Within MACE-MPA-0 (machine-learned potential), Y3Rh2Ag (P4/mmm, no. 123) is found to have a G_VRH of 30.78 GPa, a modulus of elasticity (Hill average) of 81.92 GPa, an elastic stiffness c11 of 127.1 GPa, an elastic stiffness c12 of 64.09 GPa, an elastic stiffness c13 of 58.38 GPa and an elastic stiffness c33 of 112.6 GPa.
Within PET-OMat-S (machine-learned potential), ScVF6 (Fm-3m, no. 225) is found to have a G_VRH of 42.67 GPa, a modulus of elasticity (Hill average) of 111.5 GPa, a maximum zone-centre phonon frequency ω_max of the modelled cell of 636.4 cm^-1, a Poisson's ratio from the Hill-averaged bulk and shear moduli of 0.307, a polycrystalline longitudinal sound velocity of 7.510 km/s and a shear sound speed (polycrystalline) of 3.966 km/s.
Within PET-OMat-S (machine-learned potential), Cd2HgSeTe2 (Cm, no. 8) is found to have a G_VRH of 13.75 GPa, a modulus of elasticity (Hill average) of 36.63 GPa, a Poisson's ratio from the Hill-averaged bulk and shear moduli of 0.332, a polycrystalline longitudinal sound velocity of 2.988 km/s, a shear sound speed (polycrystalline) of 1.498 km/s and a Debye temperature from elastic wave velocities of 153.9 K.
Within MACE-MPA-0 (machine-learned potential), Au2CdZn3AlGaS8 (P1, no. 1) is found to have a G_VRH of 21.24 GPa, a modulus of elasticity (Hill average) of 55.40 GPa, a Poisson's ratio from the Hill-averaged bulk and shear moduli of 0.304, a polycrystalline longitudinal sound velocity of 3.883 km/s, a shear sound speed (polycrystalline) of 2.060 km/s and a Debye temperature from elastic wave velocities of 245.0 K.
Within MACE-MPA-0 (machine-learned potential), Ag2CdZrO4 (I-4, no. 82) is found to have a G_VRH of 3.16 GPa, a modulus of elasticity (Hill average) of 9.33 GPa, an elastic stiffness c11 of 66.77 GPa, an elastic stiffness c12 of 62.39 GPa, an elastic stiffness c13 of 62.42 GPa and an elastic stiffness c33 of 80.42 GPa.
Within PET-OMat-S (machine-learned potential), La2RuRhGe2 (P-4m2, no. 115) is found to have a G_VRH of 35.44 GPa, a modulus of elasticity (Hill average) of 89.44 GPa, an elastic stiffness c11 of 150.2 GPa, an elastic stiffness c12 of 55.42 GPa, an elastic stiffness c13 of 32.86 GPa and an elastic stiffness c33 of 70.01 GPa.
Within PBEsol, KAuTe2 (P4/mbm, no. 127) is found to have a G_VRH of 9.28 GPa, a modulus of elasticity (Hill average) of 24.02 GPa, an elastic stiffness c11 of 22.33 GPa, an elastic stiffness c12 of 12.35 GPa and an elastic stiffness c13 of 12.54 GPa.
BeCdZn2Se4 (Pmm2, no. 25) was studied in PET-OMat-S (machine-learned potential), where its G_VRH equals 26.69 GPa, its modulus of elasticity (Hill average) equals 69.09 GPa, its Poisson's ratio from the Hill-averaged bulk and shear moduli equals 0.294, its polycrystalline longitudinal sound velocity equals 4.258 km/s, its shear sound speed (polycrystalline) equals 2.299 km/s and its Debye temperature from elastic wave velocities equals 267.3 K.
Within PET-OMat-S (machine-learned potential), TaNbCo2SiGe (I-4, no. 82) is found to have a G_VRH of 94.84 GPa, a modulus of elasticity (Hill average) of 244.4 GPa, a maximum zone-centre phonon frequency ω_max of the modelled cell of 344.9 cm^-1, a TaNbCo2Si2–TaNbCo2Ge2 mixing energy (P-4m2 endmembers as reference) of 0.030 meV atom⁻¹, a Poisson's ratio from the Hill-averaged bulk and shear moduli of 0.288 and a polycrystalline longitudinal sound velocity of 5.971 km/s.
Within PET-OMat-S (machine-learned potential), SrPtTe (I4_1md, no. 109) is found to have a G_VRH of 18.50 GPa, a modulus of elasticity (Hill average) of 50.30 GPa, an elastic stiffness c11 of 88.16 GPa, an elastic stiffness c12 of 32.09 GPa, an elastic stiffness c13 of 47.88 GPa and an elastic stiffness c33 of 116.2 GPa.
ScCoNiB2 (I-4m2, no. 119) was studied in SevenNet-0 (machine-learned potential), where its G_VRH equals 67.49 GPa, its modulus of elasticity (Hill average) equals 179.9 GPa, its elastic stiffness c11 equals 254.3 GPa, its elastic stiffness c12 equals 147.7 GPa, its elastic stiffness c13 equals 138.5 GPa and its elastic stiffness c33 equals 256.3 GPa.
Within PET-OMat-S (machine-learned potential), YCu3B2 (P6/mmm) is found to have a G_VRH of 74.64 GPa, a modulus of elasticity (Hill average) of 190.8 GPa, an elastic stiffness c11 of 243.9 GPa, an elastic stiffness c12 of 75.91 GPa, an elastic stiffness c13 of 105.0 GPa and an elastic stiffness c33 of 231.6 GPa.
Within EAM (force field), TiPd3Au2 (Cmmm, no. 65) is found to have a G_VRH of 34.10 GPa, a modulus of elasticity (Hill average) of 95.34 GPa, a Poisson's ratio from the Hill-averaged bulk and shear moduli of 0.398, a polycrystalline longitudinal sound velocity of 3.930 km/s, a shear sound speed (polycrystalline) of 1.617 km/s and a Debye temperature from elastic wave velocities of 215.6 K.
Ni2Sn (Fd-3m) was studied in HSE06, where its G_VRH equals 41.52 GPa, its modulus of elasticity (Hill average) equals 114.0 GPa, its elastic stiffness c11 equals 175.4 GPa, its elastic stiffness c12 equals 136.4 GPa, its elastic stiffness c44 equals 68.44 GPa and its Poisson's ratio from the Hill-averaged bulk and shear moduli equals 0.373.
SrPbBr4 (P4/mmm) was studied in PBEsol, where its G_VRH equals 10.71 GPa, its modulus of elasticity (Hill average) equals 29.09 GPa, its elastic stiffness c11 equals 48.32 GPa, its elastic stiffness c12 equals 35.65 GPa, its elastic stiffness c13 equals 18.84 GPa and its elastic stiffness c33 equals 65.42 GPa.
B2NP (Pmn2_1, no. 31) was studied in PET-MAD-S 1.6+D3(BJ) (machine-learned potential), where its G_VRH equals 196.8 GPa, its modulus of elasticity (Hill average) equals 458.0 GPa, its Poisson's ratio from the Hill-averaged bulk and shear moduli equals 0.163, its estimated Vickers hardness (empirical correlation) equals 29.72 GPa, its polycrystalline longitudinal sound velocity equals 12.33 km/s and its shear sound speed (polycrystalline) equals 7.820 km/s.
La2Y2TeSe3At4 (Cm) was studied in rVV10, where its G_VRH equals 6.62 GPa, its modulus of elasticity (Hill average) equals 18.28 GPa, its maximum zone-centre phonon frequency ω_max of the modelled cell equals 180.5 cm^-1, its La4TeSe3At4–Y4TeSe3At4 mixing energy (Cm endmembers as reference) equals 10.53 meV atom⁻¹, its Poisson's ratio from the Hill-averaged bulk and shear moduli equals 0.380 and its direction-averaged hole mass mh (harmonic mean) equals 0.471 m₀.
Within PET-OMat-S (machine-learned potential), TaNbV10 (C2/m) is found to have a G_VRH of 16.36 GPa, a modulus of elasticity (Hill average) of 47.49 GPa, a maximum zone-centre phonon frequency ω_max of the modelled cell of 255.0 cm^-1, a NbV5–TaV5 mixing energy (P-3m1 endmembers as reference) of 0.011 meV atom⁻¹, a Poisson's ratio from the Hill-averaged bulk and shear moduli of 0.452 and a polycrystalline longitudinal sound velocity of 4.946 km/s.
Sn7C (P-43m) was studied in PET-OMAD-S (machine-learned potential), where its G_VRH equals 18.09 GPa, its modulus of elasticity (Hill average) equals 48.70 GPa, its maximum zone-centre phonon frequency ω_max of the modelled cell equals 431.4 cm^-1, its mixing energy relative to C and Sn in the Fd-3m structure equals 350.0 meV atom⁻¹, its Poisson's ratio from the Hill-averaged bulk and shear moduli equals 0.346 and its estimated Vickers hardness (empirical correlation) equals 2.731 GPa.
LaInF6 (Fm-3m) was studied in SevenNet-l3i5 (machine-learned potential), where its G_VRH equals 22.27 GPa, its modulus of elasticity (Hill average) equals 60.08 GPa, its elastic stiffness c11 equals 168.5 GPa, its elastic stiffness c12 equals 15.11 GPa, its elastic stiffness c44 equals 6.36 GPa and its Poisson's ratio from the Hill-averaged bulk and shear moduli equals 0.349.
Within Stillinger-Weber (force field), HgZn5S6 (P3m1) is found to have a G_VRH of 22.87 GPa, a modulus of elasticity (Hill average) of 62.52 GPa, an elastic stiffness c11 of 106.6 GPa, an elastic stiffness c12 of 59.67 GPa, an elastic stiffness c13 of 63.08 GPa and an elastic stiffness c33 of 120.7 GPa.
Cd3In3Bi3SeS2 (Cm, no. 8) was studied in PET-OMat-S (machine-learned potential), where its G_VRH equals 14.40 GPa, its modulus of elasticity (Hill average) equals 37.91 GPa, its Poisson's ratio from the Hill-averaged bulk and shear moduli equals 0.316, its polycrystalline longitudinal sound velocity equals 3.009 km/s, its shear sound speed (polycrystalline) equals 1.561 km/s and its Debye temperature from elastic wave velocities equals 160.6 K.
Pb3ZnSSe3 (Amm2, no. 38) was studied in PBEsol, where its G_VRH equals 17.37 GPa, its modulus of elasticity (Hill average) equals 45.69 GPa, its maximum zone-centre phonon frequency ω_max of the modelled cell equals 234.3 cm^-1, its Poisson's ratio from the Hill-averaged bulk and shear moduli equals 0.316, its polycrystalline longitudinal sound velocity equals 2.948 km/s and its shear sound speed (polycrystalline) equals 1.530 km/s.
RbMgN3O6 (R3) was studied in SevenNet-0 (machine-learned potential), where its G_VRH equals 11.55 GPa, its modulus of elasticity (Hill average) equals 29.90 GPa, its elastic stiffness c11 equals 39.17 GPa, its elastic stiffness c12 equals 16.90 GPa, its elastic stiffness c13 equals 16.33 GPa and its elastic stiffness c33 equals 40.26 GPa.